[PBE] ordered Mo0.75W0.25Si2(010) surface (space group Immm, no. 71), film thickness 11.7 Å: density of states within about 0.2 eV of the Fermi energy = 0.335 states/eV per atom
[PBEsol] ZrN (space group P63/mmc), neutral N vacancy, 36-atom cell, N-rich: E_form = 3.61 eV
[r2SCAN] ScNbRu2Si2 (space group Pmn21): average volume per atom = 15.3 Å3/atom
[r2SCAN] ordered Sc0.75In0.25N (space group Pmmm, no. 47): theoretical maximum gap around the Fermi energy = 0.951 eV, theoretical energy separation between the highest filled and lowest empty states = 0.951 eV